Calculated properties

Crystal & Symmetry & Method & Remark & Result & experiment \\
\hline
orthorhombic Pd$_4$Cu & Fmmm & MS2 & - & mean density of states in a window of roughly ±0.4 eV centred on E$_F$ 1.348 states/eV per atom & - \\
trigonal In$_4$Al$_2$N$_3$Sb$_3$ & P3m1 & DFT-LDA & - & mean density of states in a window of roughly ±0.4 eV centred on E$_F$ 0.235 states/eV per atom & - \\
RbKIn2PbSn & Imm2 & DFT-LDA & doubtful & mean density of states in a window of roughly ±0.4 eV centred on E$_F$ 0.295 states/eV per atom & - \\
Ti3C2Ga & P63/mmc & DFT (PBEsol) & - & mean density of states in a window of roughly ±0.4 eV centred on E$_F$ 0.298 states/eV per atom; VRH shear modulus G 135.2 GPa; polycrystalline Young's modulus (Hill) 322.0 GPa; c$_{11}$ 380.2 GPa; c$_{12}$ 87.52 GPa; c$_{13}$ 79.85 GPa & - \\
tetragonal Cu$_4$Sn & I4/m & r2SCAN meta-GGA & - & mean density of states in a window of roughly ±0.4 eV centred on E$_F$ 0.248 states/eV per atom; highest Gamma-point phonon wavenumber of the calculated cell 205.8 cm⁻¹ & - \\
Y3Co2Ni & P4/mmm & r2SCAN meta-GGA & - & mean density of states in a window of roughly ±0.4 eV centred on E$_F$ 0.473 states/eV per atom; spin polarization ratio near the Fermi energy 16.18 %; largest on-site spin moment 1.323 μ_B & - \\
L12 Ni$_3$Co & - & vdW-DF-cx & - & mean density of states in a window of roughly ±0.4 eV centred on E$_F$ 1.423 states/eV per atom; spin polarization ratio near the Fermi energy -72.65 %; largest on-site spin moment 1.670 μ_B & Ni3Co (Fm-3m): ordered moment = 1.9 μB (for Co, neutron diffraction) \\
tetragonal ZrCo$_3$Al$_2$ & P4/mmm & r2SCAN meta-GGA & - & mean density of states in a window of roughly ±0.4 eV centred on E$_F$ 0.536 states/eV per atom; highest Gamma-point phonon wavenumber of the calculated cell 386.6 cm⁻¹ & - \\
tetragonal Fe$_3$AlSi$_2$ & P4/mmm & WC & - & mean density of states in a window of roughly ±0.4 eV centred on E$_F$ 0.634 states/eV per atom & - \\
orthorhombic Sc$_6$Ir$_3$NiPd$_2$ & Cmmm & HSE06 hybrid DFT & - & mean density of states in a window of roughly ±0.4 eV centred on E$_F$ 0.379 states/eV per atom; energy of mixing ΔE$_{mix}$ (reference states: Sc$_2$IrPd and Sc$_2$IrNi, both in space group P4/mmm) 7.438 meV per atom & - \\
KHg2-type SrAl$_2$ & - & TM & - & mean density of states in a window of roughly ±0.4 eV centred on E$_F$ 0.353 states/eV per atom & - \\
orthorhombic V$_2$Cu$_3$Pd$_3$ & C222 & HSE03 & not the ground state & mean density of states in a window of roughly ±0.4 eV centred on E$_F$ 0.346 states/eV per atom; spin polarization ratio near the Fermi energy 26.13 %; largest on-site spin moment 2.420 μ_B & - \\